DFT results

- (101)-oriented HfZnGa2 surface [P4/mmm, No. 123]: r2SCAN work function 4.09 eV
- (10-1)-oriented Ge3P5 surface [C2/m, No. 12]: r2SCAN work function 5.16 eV
- (021)-oriented Sc3S4 surface [Cmmm, No. 65]: r2SCAN work function 3.74 eV
- (110)-oriented VO2 surface [Pbcn, No. 60]: r2SCAN work function 5.62 eV; vs experimental value: VO2 (P21/c): work function = 4.81 eV
- (10-11)-oriented TiMo2C2 surface [P-3m1, No. 164]: r2SCAN work function 3.85 eV
- (0001)-oriented Hf2N2Te surface [P-3m1, No. 164]: r2SCAN work function 5.02 eV
- (211)-oriented RuBe3 surface [I4/mmm, No. 139]: r2SCAN work function 4.68 eV
- (061)-oriented Li4Ag3Se surface [Cmcm, No. 63]: r2SCAN work function 2.85 eV
- Heusler Cu2HfAl [Fm-3m], (211) surface: PBEsol work function 4.02 eV
- atokite (Pd3Sn), (111) slab: r2SCAN work function 4.68 eV
- Zr3ON [R-3], (10-11) surface: r2SCAN work function 2.81 eV
- (11-20)-oriented Hf3Te4 surface [P63/m, No. 176]: r2SCAN+rVV10 work function 4.04 eV
- (110)-oriented BeCo2S4 surface [Fd-3m, No. 227], spin-paired calculation: r2SCAN work function 5.39 eV
- (101)-oriented MgNi surface [P4/mmm, No. 123], spin-paired calculation: r2SCAN work function 4.09 eV
- (211)-oriented Cr3Al2Ge4 surface [Pmmn, No. 59]: r2SCAN work function 4.39 eV
- (01-15)-oriented ScMnCo4Al2 surface [R-3m, No. 166]: r2SCAN work function 4.21 eV
- (41-50)-oriented RuSi7 surface [R-3, No. 148]: r2SCAN work function 4.74 eV
- (321)-oriented RaAu surface [Pm-3m, No. 221]: r2SCAN work function 2.33 eV
- Nb9Bi [P4/mmm], (001) surface: r2SCAN work function 4.54 eV
- W3C [R-3c], (11-23) surface: r2SCAN work function 4.89 eV
- Cs3Ag [Cmcm], (010) surface: r2SCAN work function 2.01 eV
- (10-11)-oriented Sc2ReTc3 surface [P63/mmc, No. 194]: r2SCAN work function 3.47 eV
- (301)-oriented Nb2ReB2 surface [P4/mbm, No. 127]: PBEsol work function 4.38 eV
- CaPd5 [P6/mmm], (21-30) surface: r2SCAN work function 4.08 eV